* Y-Ir-Ga compound Y2IrGa3 (P6_3/mmc): r²SCAN lattice constant a 5.477 Å, lattice constant c 8.583 Å
* HfSe3 (P21/m), Si substituting for Se (site 1 of 3), 4.17% Si: r2SCAN+rVV10 lattice constant a 5.329 Å, lattice constant b 3.714 Å, lattice constant c 9.482 Å, mean distance from the doped site to its nearest neighbour 2.233 Å, change in volume per atom -1.649 %
* AsSeS (P1): r2SCAN+D3(BJ) lattice constant a 6.569 Å, lattice constant b 6.649 Å, lattice constant c 7.597 Å
* strontium disilicide (R-3m): GGA-PBEsol lattice constant a 3.932 Å, lattice constant c 31.55 Å